Calculated properties

We ran hybrid DFT (HSE06) on a substitutional Fe impurity at the Ga site complexed with a substitutional O impurity at the N site in alpha-gallium(III) nitride (charge 0, spin 2, about Cs symmetry, nucleus: O with 3 Ga at 1.96 to 1.98 Å and 1 Fe at 2.20 Å, part of the defect, 2.2 Å from the atom with the most spin) and found that its oxygen-17 hyperfine interaction tensor eigenvalue closest to zero is -6.59 MHz, its ¹⁷O A-tensor eigenvalue of intermediate magnitude is -7.75 MHz, its ¹⁷O HFC principal value A_ii (greatest in magnitude) is -11.6 MHz and its core spin-polarisation contribution to A_iso(¹⁷O) is 1.00 MHz.
We ran hybrid DFT (HSE06) on a substitutional Hf impurity at the Al site complexed with a substitutional N impurity at the O site in alpha-aluminium oxide [R-3c, No. 167] (charge +1, spin 1/2, about C1 symmetry, nucleus: O with 4 Al at 1.87 to 2.01 Å, 2.73 Å from the atom with the most spin) and found that its oxygen-17 hyperfine interaction tensor eigenvalue closest to zero is -0.81 MHz, its ¹⁷O A-tensor eigenvalue of intermediate magnitude is -0.83 MHz, its ¹⁷O HFC principal value A_ii (greatest in magnitude) is -11.0 MHz and its core spin-polarisation contribution to A_iso(¹⁷O) is 2.51 MHz.
We ran hybrid DFT (HSE06) on a substitutional Ga impurity at the Zr site complexed with a substitutional N impurity at the O site in monoclinic zirconium oxide [P2_1/c, No. 14] (charge +1, spin 1/2, on the O site with 3 Zr at a mean 2.09 Å, about C1 symmetry, nucleus: O with 3 Zr at 2.03 to 2.19 Å, 2.84 Å from the atom with the most spin) (remark: this charge is never the stable one) and found that its oxygen-17 hyperfine interaction tensor eigenvalue closest to zero is -3.08 MHz, its ¹⁷O A-tensor eigenvalue of intermediate magnitude is -3.20 MHz, its ¹⁷O HFC principal value A_ii (greatest in magnitude) is -12.9 MHz and its core spin-polarisation contribution to A_iso(¹⁷O) is 2.48 MHz.
We ran hybrid DFT (HSE06) on a substitutional La impurity at the Zr site complexed with a substitutional La impurity at the Zr site in hafnium zirconate [Pc, No. 7] (polar orthorhombic phase, Hf and Zr in alternate (001) planes, charge -1, spin 1/2, about C1 symmetry, nucleus: O with 1 O at 2.06 Å, 2 Hf at 2.17 to 2.36 Å and 2 Zr at 2.23 to 2.27 Å, 2.06 Å from the atom with the most spin) (remark: this charge is never the stable one) and found that its oxygen-17 hyperfine interaction tensor eigenvalue closest to zero is -11.3 MHz, its ¹⁷O A-tensor eigenvalue of intermediate magnitude is -11.9 MHz, its ¹⁷O HFC principal value A_ii (greatest in magnitude) is -210 MHz and its core spin-polarisation contribution to A_iso(¹⁷O) is 56.7 MHz.